Calculated properties

We ran HSE12s on a neutral vacancy on the Ti sublattice (site 6 of 7) in VTi₇C₂N₆ (P1, no. 1) (32 atoms per supercell) and found that its mean density of states in a window of roughly ±0.4 eV centred on E_F is 0.287 states/eV per atom.
We ran r2SCAN+rVV10 on a neutral vacancy on the Tl sublattice (site 2 of 2) in dithallium oxide (R3̄m, no. 166) (24-atom supercell, O-rich conditions) and found that its E_form is 0.71 eV.
When ordered Ta₀.₇₅Nb₀.₂₅Mo (Im3̄m, no. 229) is calculated with r2SCAN, the bulk modulus is 238 GPa.
When a Si atom occupying a C lattice site (site 2 of 2) in ordered Hf₀.₅Ti₃.₅CN (Pmm2, no. 25) (sublattice concentration 1/8) is calculated with LDA (remark: doubtful: it includes the strain energy of another functional's geometry), the energy of substitution is 2.82 eV.
We ran GFN1-xTB (tight binding) on Al₂B₅N₇ (C2, no. 5) and found that its theoretical largest gap near E_F is 3.739 eV and its theoretical occupied-unoccupied gap is 3.739 eV.
When MgHgZn2Te2Se2 (C2) is calculated with r2SCAN, the formation enthalpy is -0.70 eV per atom.
We ran PBEsol on a Ge atom occupying a Ga lattice site in Ga₄Zn₃Ba (P4/mmm, no. 123) (sublattice concentration 1/16) and found that its mean density of states in a window of roughly ±0.4 eV centred on E_F is 0.359 states/eV per atom.
We ran PET-OMat-S (machine-learned potential) on SnAu₄Pd (P1̄, no. 2) and found that its average volume per atom is 18.3 Å^3/atom.